Relaxed structures from a DFT study of interstitial Fe at the 90° Shockley partial in Ge (Fd-3m)

They can include metastable forms and reference structures, such as a clean host or a free molecule. Learned potentials proposed many of the starting structures, and made any amorphous part.

The defect in the dipole's cell (FeGe576, net moment 2 μB), relaxed in r2SCAN:
577
Lattice="19.6782 -19.7375 0.0104 21.9969 19.7375 -0.0297 0 0 16.0607" pbc="T T T"
Ge 20.509 -16.858 0.019
Ge 22.789 -16.021 0.017
Ge 15.742 -13.576 0.011
Ge 22.697 -13.563 0.011
Ge 18.059 -12.74 0.016
Ge 24.975 -12.698 0.007
Ge 11.006 -10.293 0.021
Ge 18.023 -10.272 0.011
Ge 24.944 -10.258 0.002
Ge 20.345 -9.452 0.008
Ge 20.374 -6.989 0.008
Ge 15.732 -6.16 0.003
Ge 22.699 -6.165 0.002
Ge 29.561 -6.215 0.011
Ge 8.612 -6.144 0.012
Ge 29.577 -3.778 0.013
Ge 8.529 -3.668 0
Ge 15.834 -3.69 0.003
Ge 22.802 -3.703 0.001
Ge 3.831 -2.879 0.022
Ge 18.206 -2.88 0.001
Ge 25.134 -2.881 -0.01
Ge 18.521 -0.427 0.008
Ge 1.136 0.412 0.031
Ge 7.676 2.916 -0.004
Ge 21.148 2.869 0
Ge 14.358 3.019 0.016
Ge 30.601 3.584 0.045
Ge 23.495 3.7 -0.001
Ge 37.867 3.693 -0.021
Ge 16.66 3.764 0.002
Ge 30.643 6.087 0.018
Ge 16.721 6.201 0.004
Ge 23.607 6.161 -0.002
Ge 32.991 6.939 -0.012
Ge 19.026 7.007 -0.003
Ge 25.949 6.972 0.002
Ge 25.981 9.442 -0.001
Ge 19.046 9.455 -0.001
Ge 14.458 10.254 0.019
Ge 21.351 10.279 -0.008
Ge 28.314 10.259 0.012
Ge 14.432 12.686 0.049
Ge 21.316 12.735 -0.01
Ge 28.29 12.737 -0.002
Ge 16.718 13.511 -0.019
Ge 23.621 13.562 -0.01
Ge 23.525 16.022 -0.012
Ge 18.91 16.807 -0.015
Ge 31.877 -3.028 0.122
Ge 3.501 -0.415 0.084
Ge 7.953 0.448 0.073
Ge 13.925 0.641 0.274
Ge 32.393 -0.682 0.572
Ge 11.606 0.648 1.305
Ge 34.68 -0.691 1.55
Ge 11.044 3.001 1.842
Ge 12.198 -6.084 1.945
Ge 12.234 -3.578 1.876
Ge 24.338 0.403 1.933
Ge 8.718 7.066 1.937
Ge 17.048 -16.856 2.031
Ge 19.343 -16.018 2.031
Ge 19.239 -13.559 2.022
Ge 26.127 -13.528 1.999
Ge 14.528 -12.8 2.027
Ge 21.541 -12.733 2.016
Ge 14.503 -10.3 2.014
Ge 21.504 -10.275 2.013
Ge 28.377 -10.251 1.98
Ge 16.844 -9.464 2.022
Ge 30.691 -9.497 1.999
Ge 9.837 -9.436 2.031
Ge 23.807 -9.441 2.012
Ge 30.681 -7.079 2.004
Ge 16.875 -6.984 2.023
Ge 23.832 -6.99 2.009
Ge 9.844 -6.926 2.016
Ge 19.221 -6.171 2.017
Ge 26.141 -6.173 2
Ge 5.035 -3.689 2.036
Ge 19.326 -3.703 2.019
Ge 26.23 -3.72 2.002
Ge 35.21 -3.018 2.009
Ge 21.675 -2.876 2.007
Ge 28.541 -2.919 2.033
Ge 7.356 -2.827 2.045
Ge 14.678 -2.817 1.988
Ge 28.797 -0.456 1.951
Ge 21.965 -0.421 1.987
Ge 17.491 0.423 2.037
Ge 39.377 0.417 1.992
Fe 35.124 1.566 1.963
Ge 4.269 2.885 2.017
Ge 17.717 2.88 2.014
Ge 24.65 2.857 1.993
Ge 27.043 3.642 1.991
Ge 20.038 3.705 2.009
Ge 6.513 3.767 1.982
Ge 13.273 3.897 1.997
Ge 27.124 6.124 1.998
Ge 34.164 6.099 2.006
Ge 20.144 6.162 2.005
Ge 13.3 6.303 2.009
Ge 29.485 6.921 2.041
Ge 15.609 7.034 2.012
Ge 22.465 6.992 2.004
Ge 29.506 9.426 2.018
Ge 15.611 9.461 2.022
Ge 22.499 9.454 2.004
Ge 17.903 10.282 2.006
Ge 24.821 10.278 2.003
Ge 17.865 12.726 2.002
Ge 24.795 12.745 2.001
Ge 20.157 13.546 2.002
Ge 27.116 13.579 2.005
Ge 20.06 15.993 1.997
Ge 22.335 16.845 1.994
Ge 22.025 19.309 2.001
Ge 32.967 -6.28 2.092
Ge 32.94 -3.855 2.142
Ge 15.178 -0.386 2.084
Ge 4.675 0.434 2.09
Ge 7.088 -0.356 2.198
Ge 31.629 2.761 2.15
Ge 34.038 3.615 2.155
Ge 31.098 0.334 2.385
Ge 11.742 -0.358 3.608
Ge 11.131 -2.766 3.911
Ge 27.656 0.374 3.934
Ge 35.868 0.393 3.894
Ge 9.889 3.854 3.862
Ge 9.875 6.277 3.921
Ge 20.52 -16.852 4.037
Ge 22.797 -16.01 4.034
Ge 15.756 -13.561 4.036
Ge 22.694 -13.56 4.025
Ge 18.069 -12.732 4.03
Ge 24.981 -12.729 4.017
Ge 11.002 -10.297 4.038
Ge 18.032 -10.271 4.025
Ge 24.94 -10.285 4.014
Ge 20.351 -9.453 4.021
Ge 27.232 -9.468 3.996
Ge 13.335 -9.431 4.014
Ge 20.38 -6.994 4.019
Ge 27.233 -7.041 4.006
Ge 13.351 -6.926 3.988
Ge 29.543 -6.31 4.008
Ge 22.698 -6.165 4.016
Ge 8.682 -6.056 4.034
Ge 15.714 -6.132 4.028
Ge 29.566 -3.905 4.018
Ge 36.338 -3.755 4.046
Ge 22.799 -3.709 4.011
Ge 15.788 -3.65 4.034
Ge 8.671 -3.534 4.026
Ge 3.802 -2.888 4.033
Ge 18.182 -2.865 4.028
Ge 25.119 -2.887 4.005
Ge 3.481 -0.424 4.038
Ge 25.343 -0.432 3.982
Ge 38.238 -0.438 3.97
Ge 1.155 0.423 4.014
Ge 20.871 0.414 4.031
Ge 14.294 2.907 3.98
Ge 21.161 2.87 4.013
Ge 7.625 3.015 4.016
Ge 16.606 3.711 4.016
Ge 23.509 3.697 4.003
Ge 37.848 3.72 4.015
Ge 16.698 6.164 4.018
Ge 23.619 6.164 4.006
Ge 32.989 6.932 4.032
Ge 19.007 6.984 4.011
Ge 25.964 6.978 4.003
Ge 12.162 7.072 4.013
Ge 19.036 9.435 4.009
Ge 12.154 9.491 4.018
Ge 26.001 9.458 4.005
Ge 14.467 10.248 4.036
Ge 21.341 10.266 4.013
Ge 28.339 10.294 4.016
Ge 21.309 12.721 4.011
Ge 28.337 12.791 4.007
Ge 16.719 13.534 4.017
Ge 23.609 13.552 4.007
Ge 23.506 16.01 4.002
Ge 18.914 16.844 4.002
Ge 18.499 -0.412 4.085
Ge 14.036 0.445 4.063
Ge 28.124 2.808 4.053
Ge 35.54 2.895 4.113
Ge 30.633 6.077 4.085
Ge 14.449 12.671 4.067
Ge 31.797 -3.011 4.171
Ge 30.549 3.572 4.178
Ge 8.053 0.627 4.302
Ge 31.241 -0.658 4.695
Ge 10.363 0.64 5.343
Ge 28.92 -0.647 5.738
Ge 34.899 -0.432 5.944
Ge 10.925 2.981 5.87
Ge 17.045 -16.856 6.048
Ge 19.342 -16.024 6.05
Ge 19.235 -13.564 6.041
Ge 26.126 -13.511 6.039
Ge 14.557 -12.737 6.037
Ge 21.537 -12.739 6.036
Ge 14.528 -10.26 6.02
Ge 21.496 -10.283 6.032
Ge 28.387 -10.259 5.998
Ge 23.799 -9.457 6.022
Ge 30.686 -9.461 6.034
Ge 9.834 -9.44 6.046
Ge 16.863 -9.445 6.029
Ge 16.891 -6.977 6.025
Ge 23.817 -7.01 6.023
Ge 30.681 -7.04 6.039
Ge 9.842 -6.935 6.039
Ge 19.233 -6.167 6.025
Ge 26.123 -6.205 6.014
Ge 12.192 -6.092 6.012
Ge 26.181 -3.769 6.016
Ge 5.017 -3.711 6.03
Ge 19.34 -3.706 6.023
Ge 12.221 -3.589 5.986
Ge 28.484 -3.024 6
Ge 21.686 -2.875 6.021
Ge 35.172 -2.906 6.027
Ge 7.319 -2.823 6.022
Ge 21.98 -0.423 6.032
Ge 24.312 0.42 6.01
Ge 39.393 0.419 5.966
Ge 4.275 2.899 6.031
Ge 17.703 2.872 6.027
Ge 24.618 2.873 6.028
Ge 13.234 3.742 5.997
Ge 20.034 3.697 6.018
Ge 26.983 3.686 6.034
Ge 6.524 3.792 6.044
Ge 13.268 6.188 6.004
Ge 20.142 6.159 6.018
Ge 27.104 6.155 6.024
Ge 34.227 6.157 6.035
Ge 8.735 7.046 5.955
Ge 15.575 6.99 6.025
Ge 22.466 6.981 6.016
Ge 15.594 9.431 6.04
Ge 22.499 9.443 6.017
Ge 29.495 9.452 6.033
Ge 17.895 10.25 6.016
Ge 24.821 10.264 6.015
Ge 17.869 12.694 6.01
Ge 24.79 12.731 6.011
Ge 20.151 13.552 6.015
Ge 27.108 13.56 6.014
Ge 20.064 16.009 6.014
Ge 22.345 16.85 6.012
Ge 22.066 19.32 5.998
Ge 32.98 -6.265 6.081
Ge 32.958 -3.843 6.13
Ge 14.633 -2.816 6.068
Ge 6.807 -0.385 6.13
Ge 4.504 0.431 6.071
Ge 17.32 0.428 6.094
Ge 31.971 2.802 6.14
Ge 34.291 3.686 6.088
Ge 29.459 6.963 6.058
Ge 14.894 -0.348 6.202
Ge 32.613 0.393 6.406
Ge 10.232 -0.391 7.62
Ge 27.939 0.342 7.838
Ge 10.853 -2.803 7.917
Ge 36.046 0.386 7.922
Ge 9.893 3.841 7.911
Ge 22.702 -13.559 8.043
Ge 18.058 -12.736 8.048
Ge 24.98 -12.692 8.039
Ge 18.024 -10.269 8.043
Ge 24.95 -10.25 8.033
Ge 13.345 -9.453 8.03
Ge 20.346 -9.45 8.039
Ge 27.252 -9.433 8.007
Ge 13.377 -6.965 8.004
Ge 20.375 -6.987 8.038
Ge 27.27 -6.994 8.021
Ge 15.732 -6.159 8.034
Ge 22.699 -6.164 8.032
Ge 29.577 -6.193 8.042
Ge 8.612 -6.143 8.044
Ge 36.325 -3.793 8.007
Ge 8.529 -3.667 8.031
Ge 15.833 -3.689 8.034
Ge 22.803 -3.702 8.032
Ge 29.61 -3.748 8.047
Ge 18.205 -2.879 8.031
Ge 25.135 -2.879 8.021
Ge 18.52 -0.427 8.039
Ge 25.515 -0.434 7.952
Ge 38.351 -0.433 7.989
Ge 20.853 0.417 8.018
Ge 28.201 2.81 7.989
Ge 7.678 2.917 8.025
Ge 21.144 2.87 8.033
Ge 14.358 3.018 8.046
Ge 23.488 3.7 8.035
Ge 37.833 3.707 8.034
Ge 16.66 3.764 8.032
Ge 30.648 6.091 8.048
Ge 16.721 6.2 8.033
Ge 23.606 6.161 8.03
Ge 9.867 6.263 7.964
Ge 32.994 6.947 8.035
Ge 12.166 7.036 8.006
Ge 19.025 7.007 8.026
Ge 25.948 6.974 8.034
Ge 25.981 9.443 8.03
Ge 12.16 9.457 8.013
Ge 19.047 9.455 8.028
Ge 14.459 10.254 8.048
Ge 21.351 10.279 8.023
Ge 28.314 10.26 8.043
Ge 21.316 12.736 8.022
Ge 28.29 12.738 8.028
Ge 16.721 13.509 8.01
Ge 23.621 13.562 8.021
Ge 23.526 16.022 8.021
Ge 18.898 16.835 8.015
Ge 20.52 -16.854 8.056
Ge 22.798 -16.016 8.05
Ge 15.739 -13.564 8.05
Ge 11.005 -10.288 8.057
Ge 3.832 -2.879 8.055
Ge 3.509 -0.414 8.121
Ge 1.149 0.417 8.074
Ge 7.954 0.449 8.103
Ge 35.528 2.82 8.066
Ge 30.614 3.587 8.078
Ge 14.435 12.686 8.08
Ge 31.921 -2.986 8.169
Ge 13.925 0.641 8.305
Ge 32.485 -0.642 8.685
Ge 11.606 0.648 9.335
Ge 34.793 -0.631 9.737
Ge 12.234 -3.577 9.907
Ge 11.044 3 9.871
Ge 26.129 -13.527 10.03
Ge 21.541 -12.732 10.047
Ge 14.503 -10.299 10.046
Ge 21.505 -10.275 10.043
Ge 28.379 -10.249 10.01
Ge 30.692 -9.496 10.028
Ge 23.807 -9.44 10.042
Ge 30.684 -7.078 10.033
Ge 23.834 -6.988 10.039
Ge 9.843 -6.924 10.048
Ge 19.22 -6.171 10.047
Ge 26.144 -6.17 10.03
Ge 12.198 -6.082 9.977
Ge 19.325 -3.703 10.05
Ge 26.234 -3.717 10.03
Ge 35.22 -3.019 10.033
Ge 21.673 -2.876 10.036
Ge 14.678 -2.817 10.018
Ge 21.965 -0.421 10.018
Ge 28.798 -0.45 9.975
Ge 24.337 0.404 9.964
Ge 39.371 0.416 10.025
Ge 4.279 2.885 10.047
Ge 17.715 2.88 10.045
Ge 24.653 2.858 10.025
Ge 27.047 3.643 10.022
Ge 20.035 3.706 10.041
Ge 6.52 3.769 10.011
Ge 13.273 3.897 10.027
Ge 27.126 6.125 10.029
Ge 34.16 6.054 10.033
Ge 20.143 6.163 10.036
Ge 13.3 6.301 10.039
Ge 15.609 7.033 10.041
Ge 22.464 6.992 10.035
Ge 8.72 7.067 9.967
Ge 29.506 9.427 10.048
Ge 22.499 9.453 10.034
Ge 17.904 10.279 10.035
Ge 24.82 10.278 10.034
Ge 17.866 12.722 10.031
Ge 24.796 12.745 10.032
Ge 20.153 13.554 10.029
Ge 27.116 13.579 10.036
Ge 20.052 16.005 10.023
Ge 22.331 16.845 10.025
Ge 22.022 19.308 10.035
Ge 17.051 -16.856 10.06
Ge 19.346 -16.016 10.06
Ge 19.239 -13.559 10.052
Ge 14.506 -12.797 10.056
Ge 16.842 -9.464 10.053
Ge 9.836 -9.432 10.064
Ge 16.875 -6.984 10.054
Ge 32.971 -6.283 10.124
Ge 5.037 -3.69 10.067
Ge 28.546 -2.913 10.063
Ge 7.358 -2.827 10.076
Ge 15.178 -0.386 10.115
Ge 4.683 0.434 10.124
Ge 17.491 0.423 10.068
Ge 31.71 2.762 10.15
Ge 34.174 3.531 10.056
Ge 29.488 6.922 10.071
Ge 15.612 9.459 10.051
Ge 32.956 -3.86 10.177
Ge 7.094 -0.356 10.23
Ge 31.093 0.352 10.412
Ge 11.742 -0.357 11.639
Ge 35.754 0.35 11.837
Ge 11.131 -2.765 11.942
Ge 9.891 3.852 11.893
Ge 24.981 -12.729 12.047
Ge 24.94 -10.286 12.044
Ge 27.232 -9.468 12.026
Ge 13.335 -9.43 12.044
Ge 20.376 -7 12.048
Ge 27.232 -7.042 12.035
Ge 13.351 -6.925 12.019
Ge 29.542 -6.312 12.036
Ge 22.695 -6.168 12.045
Ge 29.567 -3.907 12.046
Ge 22.797 -3.711 12.039
Ge 25.118 -2.887 12.031
Ge 25.347 -0.43 12.01
Ge 38.174 -0.441 11.972
Ge 1.158 0.421 12.042
Ge 27.661 0.378 11.96
Ge 35.489 2.82 12.032
Ge 14.293 2.907 12.012
Ge 21.161 2.87 12.043
Ge 7.626 3.015 12.047
Ge 16.604 3.711 12.048
Ge 23.509 3.697 12.032
Ge 37.815 3.68 12.03
Ge 16.698 6.164 12.048
Ge 23.62 6.164 12.036
Ge 9.875 6.275 11.951
Ge 32.997 6.924 12.05
Ge 19.007 6.984 12.042
Ge 25.965 6.978 12.033
Ge 12.162 7.069 12.043
Ge 19.035 9.435 12.04
Ge 12.153 9.487 12.048
Ge 26.001 9.458 12.036
Ge 21.34 10.266 12.041
Ge 28.339 10.294 12.046
Ge 21.307 12.722 12.036
Ge 28.338 12.791 12.038
Ge 16.718 13.518 12.048
Ge 23.609 13.551 12.036
Ge 23.506 16.007 12.03
Ge 18.898 16.843 12.029
Ge 20.53 -16.853 12.059
Ge 22.805 -16.01 12.061
Ge 15.731 -13.588 12.057
Ge 22.695 -13.56 12.055
Ge 18.051 -12.752 12.057
Ge 11.006 -10.303 12.064
Ge 18.023 -10.285 12.054
Ge 20.344 -9.462 12.05
Ge 8.682 -6.054 12.065
Ge 15.714 -6.132 12.059
Ge 36.331 -3.779 12.067
Ge 15.788 -3.649 12.065
Ge 8.671 -3.534 12.057
Ge 3.802 -2.89 12.062
Ge 18.182 -2.864 12.059
Ge 3.484 -0.425 12.067
Ge 18.499 -0.411 12.115
Ge 14.036 0.445 12.094
Ge 20.871 0.415 12.062
Ge 28.158 2.81 12.068
Ge 30.642 6.08 12.113
Ge 14.466 10.24 12.066
Ge 14.449 12.66 12.097
Ge 31.798 -3.013 12.195
Ge 30.602 3.576 12.183
Ge 8.056 0.627 12.334
Ge 31.23 -0.658 12.701
Ge 10.364 0.64 13.375
Ge 28.919 -0.653 13.766
Ge 34.863 -0.469 13.939
Ge 10.925 2.981 13.902
Ge 14.528 -10.266 14.049
Ge 28.383 -10.263 14.028
Ge 26.119 -6.208 14.043
Ge 12.192 -6.092 14.043
Ge 26.174 -3.772 14.042
Ge 12.221 -3.588 14.017
Ge 28.476 -3.03 14.024
Ge 21.687 -2.876 14.05
Ge 35.162 -2.93 14.049
Ge 24.316 0.42 14.04
Ge 39.362 0.399 13.978
Ge 13.234 3.742 14.029
Ge 20.034 3.697 14.048
Ge 13.268 6.187 14.035
Ge 20.141 6.159 14.049
Ge 8.733 7.043 13.985
Ge 22.466 6.981 14.045
Ge 22.499 9.444 14.046
Ge 17.894 10.248 14.049
Ge 24.82 10.264 14.045
Ge 17.868 12.691 14.044
Ge 24.79 12.731 14.041
Ge 20.151 13.547 14.04
Ge 27.108 13.56 14.044
Ge 20.063 16.002 14.034
Ge 22.343 16.847 14.038
Ge 22.048 19.313 14.011
Ge 17.05 -16.872 14.056
Ge 19.343 -16.031 14.062
Ge 19.229 -13.571 14.067
Ge 26.125 -13.513 14.069
Ge 14.556 -12.745 14.064
Ge 21.532 -12.744 14.064
Ge 21.493 -10.287 14.061
Ge 23.796 -9.46 14.052
Ge 30.683 -9.468 14.063
Ge 9.836 -9.442 14.071
Ge 16.861 -9.449 14.059
Ge 16.891 -6.979 14.054
Ge 23.814 -7.012 14.052
Ge 30.674 -7.049 14.068
Ge 9.843 -6.937 14.068
Ge 32.974 -6.279 14.108
Ge 19.232 -6.169 14.055
Ge 5.017 -3.712 14.06
Ge 19.341 -3.707 14.053
Ge 7.318 -2.823 14.052
Ge 14.633 -2.815 14.098
Ge 21.983 -0.424 14.061
Ge 4.505 0.43 14.1
Ge 17.32 0.428 14.125
Ge 4.274 2.897 14.061
Ge 17.703 2.873 14.058
Ge 24.628 2.873 14.05
Ge 26.999 3.684 14.05
Ge 34.306 3.663 14.075
Ge 6.523 3.79 14.075
Ge 34.232 6.14 14.052
Ge 27.107 6.153 14.052
Ge 15.574 6.989 14.057
Ge 29.462 6.962 14.085
Ge 15.594 9.428 14.072
Ge 29.496 9.45 14.063
Ge 32.947 -3.861 14.155
Ge 6.807 -0.385 14.161
Ge 14.894 -0.347 14.233
Ge 31.978 2.804 14.175
Ge 32.588 0.39 14.408
Ge 10.231 -0.391 15.652
Ge 10.852 -2.803 15.948
Ge 27.943 0.336 15.871
Ge 36.09 0.338 15.854
Ge 9.892 3.841 15.943
Ge 27.244 -9.444 16.036
Ge 13.378 -6.967 16.034
Ge 36.323 -3.789 16.039
Ge 38.372 -0.473 16.022
Ge 25.517 -0.436 15.983
Ge 20.854 0.416 16.047
Ge 28.195 2.806 16.015
Ge 35.585 2.794 16.02
Ge 9.867 6.262 15.995
Ge 12.165 7.036 16.037
Ge 12.159 9.456 16.044
Ge 13.346 -9.456 16.058
Ge 27.257 -7.008 16.051
